Within ωB97M-V//ωB97X-D3(BJ), the initial complex of SiH₂(OCH₃)₂ with AlH₃ on the gas-phase ligand-exchange pathway to SiH₃OCH₃ + AlH₂(CH₃O) (S = 0) (remark: not checked against measurements) is found to have a H − H(separated reactants) at 298 K of -92.9 kJ mol⁻¹.
An O atom (bonded to 4 In and 1 Ga; 3.23 Å from the defect) at an O vacancy holding one H (charge -1; as H on metal; the missing O was bonded to 1 In and 2 Ga; nearest metals Ga at 1.6 Å, Ga at 1.6 Å, In at 2.3 Å, In at 3.4 Å and Ga at 3.6 Å) in amorphous In-Ga-O with In:Ga = 1:1 was studied in HSE06 on r²SCAN geometries (remark: such values missed their lab check; a learned potential made the glass; metals trap two of the electrons, and in HSE06 such forms are almost never as stable as charge +1; the sign means little, as η is near 1), where its oxygen-17 quadrupolar coupling C_Q equals 2.04 MHz.
Within r²SCAN+rVV10, layered hexagonal (held flat) AlN with Si on 2.08% of the cation sites and C on 2.08% of the anion sites (stress-free, one quasi-random Al47SiCN47 cell) is found to have an effective coordination number of C of 4.6 and an average length of bonds to C of 1.927 angstrom.
Within PBEsol on HSE06 geometries, a Si–Si defect pair (Si_Hf–Si_Hf) in polar orthorhombic hafnium oxide (#29) (charge +1, spin 1/2, about C1 symmetry, nucleus: Si with 4 O at 1.64 to 1.67 Å, part of the defect, 2.84 Å from the atom with the most spin) (remark: a lower, rearranged state exists; the electron may be partly the host's own; the isotropic part lacks core polarization) is found to have a ²⁹Si isotropic hyperfine coupling constant of 4.30 MHz and an axial spin-dipolar term b of the ²⁹Si A-tensor (A∥ = a_iso + 2b) of -0.34 MHz.
Within optB88-vdW on rev-vdW-DF2 geometries, an ordered monolayer of the alcohol C10H5F17O (R-OH → RO* + ½ H2, R = 1H,1H,2H,2H-perfluorodecyl) on bare Au(111) substrate (2.29 molecules/nm², 1 per cell) (remark: not checked against measurements; without the herringbone reconstruction) is found to have a monolayer formation energy per molecule from the uncoated substrate and the vapor (negative values favorable) of -0.26 eV.
An ordered monolayer of the carboxylic acid C12H24O3 (R-COOH → RCOO* + H*, R = 11-hydroxyundecyl, H* on a surface anion) on bare anatase TiO2(101) (3.45 molecules per nm², 2 per cell) was studied in optB88-vdW on rev-vdW-DF2 geometries (remark: not checked against measurements), where its monolayer formation energy per molecule from the uncoated substrate and the vapor (negative values favorable) equals -2.66 eV.
Within BEEF-vdW on rev-vdW-DF2 geometries, an ordered monolayer of the phosphonic acid C6H7O3P (R-PO(OH)2 → RPO3H* + H*, R = phenyl, H* on a surface anion) on bare rutile SnO2(110) (2.33 molecules per nm², 1 per cell) (remark: this kind of calculation missed its lab check; sensitive to the slab's thickness; such changes were mostly too negative; protons moved, so the layer isn't quite the equation's product) is found to have a work function change upon coating (vacuum level shift, no band bending) of -1.31 eV.
Within HISS, Ge on Si's site next to interstitial Si in diamond cubic Si (Fd-3m) (net spin 1 μB at charge +1 and 0 μB at charge 0, in a metastable form at charge 0) (remark: one charge is never the lowest (negative U); it has rearranged away from the named sites; the carrier changes its orbital on the way; one vibration describes it poorly; such barriers missed their lab check, and real ones can be far lower) is found to have a non-radiative electron-capture barrier by Marcus theory, starting from charge state +1 of 0.02 eV and a Marcus barrier for hole capture in charge state 0 of 0.30 eV.
Within ωB97M-V/SMD//B3LYP-D4, the second intermediate in the aqueous cleavage of the Sn-O bond of SnF3-OSi(OH)3 (a cluster model of a silicate of Sn) by HCl (3 further explicit waters, etchant at 1 mol/L, its parts already together, a path on which the metal first binds the new group; at this point: with the bond whole and a new group other than water on the metal) is found to have a Wiberg bond index of the Sn–O bond to the leaving group of 0.35, an IAO atomic charge at the Sn centre of 1.96 e, a leaving-oxygen IAO charge of -0.89 e and a Wiberg bond order of the new Sn–Cl bond of 0.74.
An F atom (bonded to Si of the surface) of reacted hexafluorobutadiene (split into C5H3F5 (with CH3 from the slab, with no bond to the surface) and F (on Si)) on SiO₂ (amorphous, Si-CH₃ coverage 4.1 nm⁻²) (surface coverage 0.69 nm⁻²) was studied in HSE06 ΔSCF on r²SCAN+rVV10 geometries (remark: not checked against measurements; one small patch, and a learned potential made the glass; other products may be lower), where its EB(F 1s) minus EB of F bonded to C in gaseous C₄F₆ (F–C 1.35 Å) equals -1.46 eV.
A C atom (in C11H10Co2O5; bonded to 2 C and 2 Co) of the adsorbed product of the step CCTBA → CO* + C11H10Co2O5* (CCTBA dissociates at its Co-C bond) on adsorbate-free Al(111) (surface coverage 0.91 nm⁻²) was studied in r²SCAN ΔSCF on r²SCAN+rVV10 geometries (remark: not checked against measurements; the product may have lower forms), where its initial-state part of the C 1s shift (relative to C bonded to 2 C and 2 Co in gaseous CCTBA, after adding the adsorbate-free surface's work function) equals 0.02 eV.
subsurface nitrogen occupying an interstitial position in Mo(100) (4 N* per cell, areal density 5.0 nm⁻², weakest-binding one moved to its minimum-energy site 2.15–4.3 Å under the surface, other N* staying adsorbed) was studied in rev-vdW-DF2, where its ν_min(N) (lowest of 3 modes, fixed host) equals 429 cm⁻¹, its second lowest of the three N normal-mode frequencies in a rigid host equals 429 cm⁻¹ and its largest of the three nitrogen vibration frequencies in the rigid-lattice approximation equals 742 cm⁻¹.
Within rev-vdW-DF2, the reaction HfCp(NH)Cl* → HfCpNCl* + H* on Hf/N-terminated HfN(100) (remark: the barrier may be too low, as DFT didn't follow the whole path) is found to have a N-H bond length in the transition state (breaking bond) of 1.41 angstrom, a TS imaginary mode frequency with a frozen slab (absolute value) of 1390 cm⁻¹, a Bader charge on the adsorbate in the transition state (net) of -0.93 e and a zero-point energy correction to the forward activation energy of -0.12 eV.
a free-standing (001) slab of antipolar orthorhombic (Pbca) Hf₀.₅Zr₀.₅O₂ with 6 cation layers (indices based on a 10.0 × 5.2 × 5.1 Å unit cell, layered Hf/Zr ordering, 2 adsorbed HF per face, 53 Å² surface cell) was studied in r²SCAN+rVV10 (remark: not checked against measurements; the bare film is only metastable; sensitive to the arrangement of H), where its IE shift vs. bare film (from bulk Ev, avg. of both faces) equals -0.03 eV.
a single platinum adatom at a close-packed step of Ir(100) was studied in GGA-PBEsol (remark: the same calculation in r2SCAN+rVV10 missed its lab check on barriers), where its upper-terrace surface diffusion activation energy, hop mechanism equals 1.064 eV, its activation energy for adatom hopping along the foot of the step equals 0.813 eV, its Ea for step descent by hopping (initial state at the upper step edge) equals 1.283 eV, its step-edge (Ehrlich–Schwoebel) barrier for interlayer hopping, descent saddle minus terrace saddle equals 0.138 eV, its Eex for descent of the step (from the upper edge) equals 1.691 eV and its Ehrlich–Schwoebel barrier for exchange (step-descent saddle energy minus terrace saddle energy) equals 0.546 eV.
Ti₆₀Si₁₅C₂₅ (amorphous) (melt-quench model) was studied in GGA-PBEsol (remark: some light atoms bonded to each other; a learned potential made the glass), where its density (ρ) equals 4.53 g/cm^3.
an N vacancy with added H near the interface of Si₃N₄ on the polar faces of GaN (1.4 Å from the Si₃N₄/Ga-face GaN(0001) interface (interface 1), on the GaN side) was studied in HSE (remark: one site in one model; the passivant doesn't stay bonded at the defect; the defect moves or rebonds away from this site; its depth differs with its charge), where its net spin magnetic moment in charge state -1 equals 1 μB, its nearest-neighbour distance of the H atom (H–N), q = -1 equals 1.025 angstrom, its IAO charge on the hydrogen atom (q = -1) equals 0.32 e and its Hirshfeld spin moment of the Ga atom carrying the most spin, charge state -1 equals 0.25 μB.
Within PBEsol on HSE06 geometries, a Mn–vacancy defect pair (Mn_Ga–V_Ga) in wurtzite gallium nitride (charge -3, spin 2, about Cs symmetry, nucleus: Mn with 4 N at 1.83 to 2.07 Å, part of the defect and with the most spin) (remark: may be spin-contaminated) is found to have an atomic spin population (Voronoi partitioning) of 3.621 electrons.
W growth on W(110) by thermal ALD with sequential exposures to WOF₄ and AlH₃(N(CH₃)₃) (doses: 10 Pa for 2 s then 100 Pa for 10 s, with 5 s purges) was studied in a mean-field microkinetic model on rev-vdW-DF2 (worse than guessing on published processes) (remark: this model missed its lab check; saturation is unsure, as dense layers rebuild the surface; by-products leave only because the model's crowding weakens their binding; the cycles deposit an excess of the co-reactant's metal, off the film's composition, with solid Al2O3 favoured; the co-reactant alone keeps depositing its own metal; the outcome rests on a by-product's vapour pressure, which is very unsure), where its net growth per cycle (GPC) of W at 300 °C equals 0.23 atoms/nm².
Within HSE, a B–Hf defect pair (B_Si–Hf_Si) in beta-silicon nitride (lowest-energy configuration for each charge state) (remark: the supercell may bias an open shell's anisotropy; not checked against measurements) is found to have a Fermi level above EV at which the stable charge state changes between 0 and -1, for a hydrostatic volume change of -1.5% of 0.912 eV, a Fermi level above EV at which the stable charge state changes between 0 and -1, for a hydrostatic volume change of +1.5% of 0.886 eV, a defect level E(0/-1) − Ev, (001) biaxial strain of -2% of 0.786 eV, a Fermi level above EV at which the stable charge state changes between 0 and -1, for the lowest-energy defect orientation at -1% strain under uniaxial stress along [100] of 0.890 eV and a Fermi level above EV at which the stable charge state changes between 0 and -1, for the lowest-energy defect orientation at +1% strain under uniaxial stress along [100] of 0.924 eV.
gaseous MoCp(CO)3 (name: tricarbonyl(cyclopentadienyl)molybdenum) was studied in binary-encounter-Bethe (BEB) theory on G0W0 levels//ωB97X-D3(BJ) (remark: not checked against measurements), where its total electron impact ionisation cross-section at 8 eV equals 0.0964 Å², its total electron impact ionisation cross-section at 10 eV equals 1.08 Å², its total electron impact ionisation cross-section at 12 eV equals 2.49 Å², its total electron impact ionisation cross-section at 15 eV equals 4.68 Å², its total electron impact ionisation cross-section at 20 eV equals 10.0 Å² and its total electron impact ionisation cross-section at 30 eV equals 18.1 Å².
The reaction Si-O + NH3 → Si-NH2 + H-O of one molecule with one Si-O bond in amorphous Si₃₀B₈O₇₂ (borosilicate glass, 4 B : 15 Si) (one bond chosen as representative, 1.61 Å long, coordination 4 O at the attacked Si and 2 Si at the leaving O, angle at that O 144°) was studied in transition-state theory on r²SCAN+rVV10 (remark: not checked against measurements; the glass is a bond-switching model; no tunnelling or back reaction), where its log10 of the pre-exponential factor in s⁻¹ at 25 °C, including the zero-point contribution equals 11.0, its decadic logarithm of the rate coefficient in s⁻¹ for a molecule in the site neighbouring the bond at 400 °C equals -4.2, its log10 of the reaction rate per bond in s⁻¹ at 400 °C, in equilibrium with the gas at 1 bar equals -6.5, its log10 of the pre-exponential factor in s⁻¹ at 400 °C, including the zero-point contribution equals 10.1, its decadic logarithm of the rate coefficient in s⁻¹ for a molecule in the site neighbouring the bond at 900 °C equals 1.6 and its log10 of the reaction rate per bond in s⁻¹ at 900 °C, in equilibrium with the gas at 1 bar equals -1.4.
Within r²SCAN+rVV10, antipolar orthorhombic Pbca HfO₂ with cation fractions of 6.25% aluminum and 6.25% tantalum (coherent with the (001) plane of the polar phase at -2% biaxial strain, in its own most stable orientation, one SQS supercell (Hf₂₈Al₂Ta₂O₆₄)) (remark: not checked against measurements) is found to have a calculated electronic band gap (counting any defect levels) of 4.12 eV.
TS3 for Sn–O bond cleavage in Sn(OH)₃-OSn(OH)₃ (SnO₂ cluster model) by aqueous HF₂⁻ (4 further explicit waters, etchant at 1 mol/L, a path on which the metal first binds the new group; at this point: Sn-O breaks) was studied in B3LYP-D4/C-PCM, where its Sn-O bond distance (bond to the leaving group) equals 3.142 angstrom and its magnitude of the unstable-mode frequency equals 54 cm⁻¹.